Ru(0001), with a quarter layer of O in hcp hollows (2×2), surface Ru atom (bonded to O and 9 Ru, and to Si of the adsorbate; 1.2 Å below the adsorbate-free surface's top heavy atom; one of 2 alike) beside reacted Si2Cl6 (split into Cl4Si2 (on O and Ru) and 2 × Cl (on Ru)), coverage 0.99 per nm²
functional: PBEsol ΔSCF on r2SCAN+rVV10 geometries
remark: its lab check passed, but had no case like this; other products may be lower
ruthenium 3d5/2 electron binding energy below the Fermi level after calibration against a single experimental peak: 279.77 eV
Ru 3d5/2 chemical shift referenced to the substrate's own Ru 3d5/2 line: -0.22 eV